First-principles data

When Cu7Ag2 (space group P-31m) (+3% shear strain between [0001] and [1-100]) is calculated with r2SCAN, the mean NN distance is 2.523 Å, the distance from copper to the closest atom in its first coordination shell is 2.458 Å and the first-shell Cu bond distance (max.) is 2.715 Å.
We ran PBEsol on L10 PtFe (+1.6% biaxial strain in the (001) plane, other dimensions held) (remark: not the ground state) and found that its mean NN distance is 2.664 Å, its distance from iron to the closest atom in its first coordination shell is 2.664 Å and its first-shell Fe bond distance (max.) is 2.746 Å.
We ran PBEsol on CuMn2O4 (space group Fd-3m) (spins tetrahedral) and found that its mean NN distance is 1.935 Å.
We ran HSE06 on BaS (space group P63/mmc) (+4.5% shear strain between [0001] and [11-20]) and found that its mean NN distance is 3.132 Å, its distance from sulfur to the closest atom in its first coordination shell is 3.132 Å and its first-shell S bond distance (max.) is 3.252 Å.
When WAu4 (space group I4/m) (+2% uniaxial strain along [100], other dimensions held) is calculated with r2SCAN, the mean NN distance is 2.838 Å, the distance from tungsten to the closest atom in its first coordination shell is 2.850 Å and the first-shell W bond distance (max.) is 2.910 Å.
When NbRh2Zn (space group I4/mmm) (+5.4% shear strain between [001] and [110]) is calculated with r2SCAN, the mean NN distance is 2.638 Å, the distance from rhodium to the closest atom in its first coordination shell is 2.637 Å and the first-shell Rh bond distance (max.) is 2.892 Å.
We ran r2SCAN on Ni2CoCuSn4 (space group P-3m1) (on the lattice of Ni2AuCuSn4) and found that its mean NN distance is 2.616 Å and its average distance from the Co site to its 8 nearest neighbors is 2.635 Å.
When Nb3W2Mo3 (space group Immm) (+2% biaxial strain in the (001) plane, other dimensions held) is calculated with r2SCAN, the mean NN distance is 2.761 Å, the distance from niobium to the closest atom in its first coordination shell is 2.802 Å and the first-shell Nb bond distance (max.) is 3.266 Å.
We ran r2SCAN on Ba2Cd2Sb2O (space group I4/mmm) (on the lattice of Ba2Sr2Sb2O) and found that its mean NN distance is 2.746 Å and its average distance from the Cd site to its 2 nearest neighbors is 2.545 Å.
We ran PBEsol on wolframite-type NiMoO4 (spins up-up-down) and found that its mean NN distance is 1.867 Å.
We ran r²SCAN+D3(BJ) on Cu2As2SeS (space group Pc) (on the lattice of Au2As2SeS) and found that its mean NN distance is 2.329 Å and its average distance from the Cu site to its 4 nearest neighbors is 2.398 Å.
We ran PBEsol on CoPt7 (space group I4/mmm) (+1.6% biaxial strain in the (001) plane, other dimensions held) and found that its mean NN distance is 2.729 Å, its distance from cobalt to the closest atom in its first coordination shell is 2.712 Å and its first-shell Co bond distance (max.) is 2.782 Å.